First-principles data

V_O–2H complex near the interface of a-Al₂O₃ on a-SiO₂, 1.2 Å into the amorphous Al2O3 from interface 1; HSE06 (remark: one site in one model; includes a wider rearrangement of the stack; an unsure charge correction; a lower structure may be missing; the passivant doesn't stay bonded at the defect; not checked against measurements); binding energy relative to 2 separated H interstitials 2.1 Å deep in amorphous Al₂O₃ (positive for binding), with the Fermi level at the a-Al₂O₃ VBM: -0.17 eV